SiH3Br* → SiH3* + Br* on the Si-terminated tetragonal MoSi2(112) surface; harmonic transition-state theory on RPBE//rev-vdW-DF2 (remark: the reactant is unbound in this method, so this means little); log₁₀ of the forward rate constant k_f (s⁻¹) at 200 °C: 7.8; log₁₀ of the forward rate constant k_f (s⁻¹) at 300 °C: 8.5; log₁₀ of the forward rate constant k_f (s⁻¹) at 400 °C: 8.9
B2H6/amorphous SiO2 adsorption system, dried surface with strained, exposed silicon and 1.4 free OH per nm², undissociated, 0.69 molecules/nm²; r²SCAN+rVV10 (remark: this method missed its lab check; one small patch, and a learned potential made the glass; the surface is metastable, as it has a lower form); E_ads (negative for stable adsorption): -0.38 eV